Calculated properties

Formula & Case & Method & Remark & Result \\
\hline
indium zinc oxide (amorphous, 5 In per 1 Zn) & O atom (bonded to 3 In; 2.99 Å from the defect) at interstitial H (charge -1; as H on metal; nearest metals In at 1.8 Å, In at 2.3 Å, In at 2.4 Å, In at 3.6 Å and In at 3.7 Å) & LAK on r²SCAN geometries & such values missed their lab check; a learned potential made the glass; usually not the lowest form at this charge; includes a lasting rearrangement of the glass & electric quadrupole coupling constant C_Q of the O-17 nucleus 3.99 MHz \\
indium gallium oxide (amorphous, 3 In per 1 Ga) & O atom (bonded to 2 In and 1 Ga; 3.47 Å from the defect) at an O vacancy (charge 0; the missing O was bonded to 3 In; nearest metals In at 1.6 Å, In at 1.8 Å, In at 2.3 Å, Ga at 3.6 Å and In at 3.8 Å) & LAK on r²SCAN geometries & such values missed their lab check; a learned potential made the glass & electric quadrupole coupling constant C_Q of the O-17 nucleus 3.87 MHz \\
a-InGaZnO (In:Ga:Zn = 1:4:1) & O atom (bonded to 3 Ga; 3.63 Å from the defect) at an O vacancy (charge 0; the missing O was bonded to 1 In, 1 Ga and 2 Zn; nearest metals Zn at 1.7 Å, In at 1.7 Å, Zn at 1.8 Å, Ga at 2.4 Å and Ga at 3.6 Å) & HSE06 on r²SCAN geometries & such values missed their lab check; a learned potential made the glass & electric quadrupole coupling constant C_Q of the O-17 nucleus 6.29 MHz \\
a-InGaZnO (In:Ga:Zn = 3:2:1) & O atom (bonded to 2 In, 1 Ga and 1 Zn; 3.98 Å from the defect) at interstitial H (charge +1; as a hydroxyl; nearest metals Ga at 2.4 Å, In at 2.6 Å, Ga at 2.7 Å, Ga at 3.1 Å and Ga at 3.2 Å) & r2SCAN meta-GGA & such values missed their lab check; a learned potential made the glass; includes a lasting rearrangement of the glass & electric quadrupole coupling constant C_Q of the O-17 nucleus 4.83 MHz; EFG tensor asymmetry 0.61 \\
a-InGaZnO (In:Ga:Zn = 1:1:2) & O atom (bonded to 1 In, 1 Ga and 1 Zn at 1.85 to 2.26 Å), defect-free, quenched sample 7 & r²SCAN with semicore states & such values missed their lab check; a learned potential made the glass & electric quadrupole coupling constant C_Q of the O-17 nucleus 4.52 MHz \\
amorphous Ga2O3 & O atom (bonded to 3 Ga at 1.82 to 1.93 Å) (the lower in coupling of 2 such), defect-free, quenched sample 7 & r²SCAN with semicore states & such values missed their lab check; a learned potential made the glass & electric quadrupole coupling constant C_Q of the O-17 nucleus 3.56 MHz \\
indium zinc oxide (amorphous, 2 In per 1 Zn) & O atom (bonded to 3 In and 1 Zn; 3.25 Å from the defect) at interstitial H (charge -1; as a hydroxyl; nearest metals Zn at 2.3 Å, Zn at 2.4 Å, Zn at 2.7 Å, In at 2.7 Å and In at 3.0 Å) & LAK on r²SCAN geometries & such values missed their lab check; a learned potential made the glass; it may ionize in a larger cell; metals trap two of the electrons, and in HSE06 such forms are almost never as stable as charge +1; the sign means little, as η is near 1 & electric quadrupole coupling constant C_Q of the O-17 nucleus 1.90 MHz \\
amorphous In$_{2}$O$_{3}$ & O atom (bonded to 5 In; to 4 In without the defect; 3.79 Å from the defect) at an O vacancy holding two H (charge +2; as one H on metal and a hydroxyl; the missing O was bonded to 4 In; nearest metals In at 2.1 Å, In at 2.1 Å, In at 2.4 Å, In at 2.6 Å and In at 3.5 Å) & HSE06 on r²SCAN geometries & such values missed their lab check; a learned potential made the glass; the sign means little, as η is near 1 & electric quadrupole coupling constant C_Q of the O-17 nucleus -2.01 MHz \\
a-InGaZnO (In:Ga:Zn = 1:3:2) & O atom (bonded to 2 Ga and 2 Zn; 3.65 Å from the defect) at an O vacancy (charge +2; the missing O was bonded to 2 Ga and 1 Zn; nearest metals Ga at 1.9 Å, Zn at 2.6 Å, Ga at 2.6 Å, Ga at 3.3 Å and Zn at 3.4 Å) & HSE06 on r²SCAN geometries & such values missed their lab check; a learned potential made the glass & electric quadrupole coupling constant C_Q of the O-17 nucleus 2.65 MHz \\
a-InGaZnO (In:Ga:Zn = 1:3:6) & O atom (bonded to 1 In and 3 Zn; 2.70 Å from the defect) at an O vacancy holding one H (charge -1; as H on metal; the missing O was bonded to 3 In and 1 Zn; nearest metals In at 2.1 Å, Zn at 2.3 Å, In at 2.4 Å, In at 2.4 Å and In at 3.1 Å) & HSE06 on r²SCAN geometries & such values missed their lab check; a learned potential made the glass; it may ionize in a larger cell; metals trap two of the electrons, and in HSE06 such forms are almost never as stable as charge +1 & electric quadrupole coupling constant C_Q of the O-17 nucleus -2.65 MHz \\
a-InGaZnO (In:Ga:Zn = 1:2:1) & O atom (bonded to 1 In, 2 Ga and 1 Zn; 2.91 Å from the defect) at an O vacancy holding one H (charge -1; as H on metal; the missing O was bonded to 1 In and 2 Ga; nearest metals Ga at 1.9 Å, In at 2.0 Å, Ga at 2.5 Å, Zn at 2.7 Å and In at 3.1 Å) & LAK on r²SCAN geometries & such values missed their lab check; a learned potential made the glass; metals trap two of the electrons, and in HSE06 such forms are almost never as stable as charge +1; includes a lasting rearrangement of the glass & electric quadrupole coupling constant C_Q of the O-17 nucleus -2.23 MHz \\
indium gallium oxide (amorphous, 1 In per 1 Ga) & O atom (bonded to 3 In at 2.00 to 2.05 Å), defect-free, quenched sample 6 & r²SCAN with semicore states & such values missed their lab check; a learned potential made the glass & electric quadrupole coupling constant C_Q of the O-17 nucleus 5.96 MHz \\
a-InGaZnO (In:Ga:Zn = 2:1:3) & O atom (bonded to 2 In, 1 Ga and 1 Zn; to 1 In, 1 Ga and 1 Zn without the defect; 3.96 Å from the defect) at an O vacancy with one H 2.2 Å away (charge -1; as H on metal; the missing O was bonded to 1 Ga and 2 Zn; the metals nearest to the vacant site are In at 1.6 Å, In at 1.8 Å, Ga at 2.5 Å, Zn at 2.6 Å and Zn at 3.2 Å) & r2SCAN meta-GGA & such values missed their lab check; a learned potential made the glass; the structure isn't a minimum in HSE06; metals trap two of the electrons, and in HSE06 such forms are almost never as stable as charge +1; includes a lasting rearrangement of the glass & electric quadrupole coupling constant C_Q of the O-17 nucleus 3.25 MHz; EFG tensor asymmetry 0.62 \\
amorphous In-Ga-Zn oxide (In:Ga:Zn = 3:1:1) & O atom (bonded to 3 In and 1 Zn; 3.97 Å from the defect) at an O vacancy holding one H (charge +1; as H on metal; the missing O was bonded to 3 In; nearest metals In at 2.0 Å, In at 2.1 Å, In at 2.3 Å, Zn at 2.8 Å and Ga at 3.3 Å) & LAK on r²SCAN geometries & such values missed their lab check; a learned potential made the glass; includes a lasting rearrangement of the glass & electric quadrupole coupling constant C_Q of the O-17 nucleus 1.42 MHz \\
amorphous Ga-Zn oxide (Ga:Zn = 1:5) & O atom (bonded to 1 Ga and 3 Zn; 3.31 Å from the defect) at an O vacancy (charge +2; the missing O was bonded to 1 Ga and 3 Zn; nearest metals Zn at 2.2 Å, Zn at 2.4 Å, Zn at 2.8 Å, Ga at 2.9 Å and Ga at 3.1 Å) & LAK on r²SCAN geometries & such values missed their lab check; a learned potential made the glass; includes a lasting rearrangement of the glass & electric quadrupole coupling constant C_Q of the O-17 nucleus 3.84 MHz \\
amorphous In-Ga-Zn oxide (In:Ga:Zn = 4:1:1) & O atom (bonded to 3 In; 3.20 Å from the defect) at an O vacancy (charge +2; the missing O was bonded to 4 In; nearest metals In at 2.2 Å, In at 2.5 Å, In at 2.5 Å, In at 2.6 Å and In at 3.1 Å) & HSE06 on r²SCAN geometries & such values missed their lab check; a learned potential made the glass & electric quadrupole coupling constant C_Q of the O-17 nucleus 4.47 MHz \\
indium gallium oxide (amorphous, 2 In per 1 Ga) & O atom (bonded to 2 In and 1 Ga; 3.89 Å from the defect) at an O vacancy holding one H (charge -1; as H on metal; the missing O was bonded to 2 In and 2 Ga; nearest metals In at 1.9 Å, Ga at 2.1 Å, In at 2.2 Å, Ga at 2.3 Å and Ga at 3.4 Å) & LAK on r²SCAN geometries & such values missed their lab check; a learned potential made the glass; it may ionize in a larger cell; metals trap two of the electrons, and in HSE06 such forms are almost never as stable as charge +1; includes a lasting rearrangement of the glass & electric quadrupole coupling constant C_Q of the O-17 nucleus -3.29 MHz \\
indium zinc oxide (amorphous, 1 In per 1 Zn) & O atom (bonded to 1 In and 4 Zn; 3.49 Å from the defect) at interstitial H (charge -1; as H on metal; nearest metals Zn at 1.6 Å, Zn at 1.7 Å, In at 3.3 Å, Zn at 3.5 Å and In at 3.6 Å) & r2SCAN meta-GGA & such values missed their lab check; a learned potential made the glass; usually not the lowest form at this charge & electric quadrupole coupling constant C_Q of the O-17 nucleus -1.39 MHz; EFG tensor asymmetry 0.64 \\
a-InGaZnO (In:Ga:Zn = 1:1:4) & O atom (bonded to 2 In and 1 Zn; to 2 In and 2 Zn without the defect; 3.05 Å from the defect) at interstitial H (charge -1; as a hydroxyl; nearest metals Zn at 2.5 Å, Zn at 2.5 Å, In at 2.7 Å, Zn at 2.7 Å and Zn at 2.8 Å) & LAK on r²SCAN geometries & such values missed their lab check; a learned potential made the glass; metals trap two of the electrons, and in HSE06 such forms are almost never as stable as charge +1; includes a lasting rearrangement of the glass & electric quadrupole coupling constant C_Q of the O-17 nucleus 4.46 MHz \\
gallium zinc oxide (amorphous, 2 Ga per 1 Zn) & O atom (neighbours Ga at 1.86 Å (which has 4 O), Ga at 1.88 Å (4 O), Zn at 1.95 Å (4 O); 2.94 Å from the defect) at an O vacancy (charge +2; the missing O was bonded to 2 Ga and 1 Zn; nearest metals Ga at 2.3 Å, Ga at 2.5 Å, Ga at 2.6 Å, Zn at 3.1 Å and Ga at 3.4 Å) & HSE06 on r²SCAN geometries & such values missed their lab check; a learned potential made the glass & electric quadrupole coupling constant C_Q of the O-17 nucleus 5.65 MHz; EFG tensor asymmetry 0.39 \\
indium gallium oxide (amorphous, 1 In per 5 Ga) & O atom (bonded to 3 Ga; 3.62 Å from the defect) at interstitial H (charge -1; as a hydroxyl; nearest metals Ga at 2.4 Å, Ga at 2.7 Å, In at 2.7 Å, Ga at 2.8 Å and In at 3.2 Å) & LAK on r²SCAN geometries & such values missed their lab check; a learned potential made the glass; it may ionize in a larger cell; metals trap two of the electrons, and in HSE06 such forms are almost never as stable as charge +1 & electric quadrupole coupling constant C_Q of the O-17 nucleus 4.89 MHz \\
amorphous In-Ga-Zn oxide (In:Ga:Zn = 10:1:1) & O atom (bonded to 3 In; to 3 In and 1 Zn without the defect; 2.25 Å from the defect) at an O vacancy (charge +2; the missing O was bonded to 4 In; nearest metals In at 2.1 Å, In at 2.4 Å, In at 2.4 Å, In at 2.7 Å and In at 3.6 Å) & HSE06 on r²SCAN geometries & such values missed their lab check; a learned potential made the glass & electric quadrupole coupling constant C_Q of the O-17 nucleus 5.29 MHz \\
amorphous In-Ga-Zn oxide (In:Ga:Zn = 2:1:2) & O atom (bonded to 1 In, 1 Ga and 1 Zn; 3.23 Å from the defect) at interstitial H (charge +1; as a hydroxyl; nearest metals Ga at 2.5 Å, Ga at 2.5 Å, Zn at 2.6 Å, In at 2.7 Å and In at 2.7 Å) & HSE06 on r²SCAN geometries & such values missed their lab check; a learned potential made the glass; includes a lasting rearrangement of the glass & electric quadrupole coupling constant C_Q of the O-17 nucleus 5.50 MHz \\
indium zinc oxide (amorphous, 1 In per 2 Zn) & O atom (bonded to 2 In and 2 Zn; to 2 In and 3 Zn without the defect; 3.30 Å from the defect) at an O vacancy (charge 0; the missing O was bonded to 1 In and 3 Zn; nearest metals Zn at 1.7 Å, In at 2.4 Å, Zn at 2.4 Å, Zn at 2.7 Å and Zn at 3.0 Å) & LAK on r²SCAN geometries & such values missed their lab check; a learned potential made the glass & electric quadrupole coupling constant C_Q of the O-17 nucleus 1.73 MHz \\
amorphous Ga-Zn oxide (Ga:Zn = 5:1) & O atom (bonded to 2 Ga and 1 Zn; 3.44 Å from the defect) at interstitial H (charge -1; as a hydroxyl; nearest metals Zn at 2.5 Å, Ga at 2.5 Å, Ga at 2.6 Å, Ga at 2.6 Å and Ga at 2.8 Å) & r2SCAN meta-GGA & such values missed their lab check; a learned potential made the glass; metals trap two of the electrons & electric quadrupole coupling constant C_Q of the O-17 nucleus 5.43 MHz; EFG tensor asymmetry 0.56 \\
amorphous InGaZnO$_{4}$ & O atom (bonded to 1 In, 1 Ga and 1 Zn; 3.49 Å from the defect) at an O vacancy holding one H (charge -1; as H on metal; the missing O was bonded to 1 In, 2 Ga and 1 Zn; nearest metals Ga at 1.5 Å, Zn at 1.7 Å, In at 2.4 Å, Ga at 2.5 Å and Ga at 2.9 Å) & HSE06 on r²SCAN geometries & such values missed their lab check; a learned potential made the glass; it may ionize in a larger cell; metals trap two of the electrons, and in HSE06 such forms are almost never as stable as charge +1 & electric quadrupole coupling constant C_Q of the O-17 nucleus 5.64 MHz \\
indium zinc oxide (amorphous, 1 In per 5 Zn) & O atom (bonded to 4 Zn; 3.37 Å from the defect) at two interstitial H from a split H2 (charge 0; as one H on metal and a hydroxyl; the metals nearest to either H are Zn at 1.6 Å, Zn at 2.4 Å, Zn at 2.5 Å, In at 2.6 Å and In at 2.7 Å) & HSE06 on r²SCAN geometries & such values missed their lab check; a learned potential made the glass; includes a lasting rearrangement of the glass & electric quadrupole coupling constant C_Q of the O-17 nucleus -1.89 MHz \\
a-InGaZnO (In:Ga:Zn = 2:3:1) & O atom (bonded to 1 In and 2 Ga; 2.43 Å from the defect) at interstitial H (charge -1; as H on metal; nearest metals Ga at 1.7 Å, In at 1.9 Å, Ga at 2.8 Å, Ga at 3.0 Å and Ga at 3.0 Å) & r2SCAN meta-GGA & such values missed their lab check; a learned potential made the glass; usually not the lowest form at this charge & electric quadrupole coupling constant C_Q of the O-17 nucleus 6.48 MHz; EFG tensor asymmetry 0.39 \\
a-InGaZnO (In:Ga:Zn = 5:1:3) & O atom (bonded to 2 In and 2 Zn; 4.00 Å from the defect) at interstitial H (charge -1; as H on metal; nearest metals In at 1.8 Å, In at 2.0 Å, Zn at 2.5 Å, Zn at 2.7 Å and In at 2.9 Å) & HSE06 on r²SCAN geometries & such values missed their lab check; a learned potential made the glass; usually not the lowest form at this charge & electric quadrupole coupling constant C_Q of the O-17 nucleus 3.70 MHz \\
indium gallium oxide (amorphous, 1 In per 2 Ga) & O atom (bonded to 3 Ga; 3.86 Å from the defect) at an O vacancy (charge +2; the missing O was bonded to 1 In and 2 Ga; nearest metals In at 2.1 Å, Ga at 2.2 Å, Ga at 2.4 Å, Ga at 3.0 Å and Ga at 3.7 Å) & HSE06 on r²SCAN geometries & such values missed their lab check; a learned potential made the glass; includes a lasting rearrangement of the glass & electric quadrupole coupling constant C_Q of the O-17 nucleus 5.85 MHz \\
indium zinc oxide (amorphous, 1 In per 3 Zn) & O atom (bonded to 3 In and 1 Zn; 3.08 Å from the defect) at interstitial H (charge +1; as a hydroxyl; nearest metals Zn at 2.4 Å, Zn at 2.5 Å, In at 2.6 Å, In at 2.9 Å and Zn at 2.9 Å) & LAK on r²SCAN geometries & such values missed their lab check; a learned potential made the glass; includes a lasting rearrangement of the glass & electric quadrupole coupling constant C_Q of the O-17 nucleus 2.26 MHz \\
gallium zinc oxide (amorphous, 1 Ga per 2 Zn) & O atom (bonded to 2 Ga and 1 Zn; to 1 Ga and 3 Zn without the defect; 3.47 Å from the defect) at an O vacancy holding one H (charge +1; as H on metal; the missing O was bonded to 1 Ga and 3 Zn; nearest metals Zn at 1.7 Å, Zn at 2.3 Å, Zn at 2.5 Å, Zn at 2.6 Å and Ga at 3.3 Å) & HSE06 on r²SCAN geometries & such values missed their lab check; a learned potential made the glass; includes a lasting rearrangement of the glass & electric quadrupole coupling constant C_Q of the O-17 nucleus 2.65 MHz \\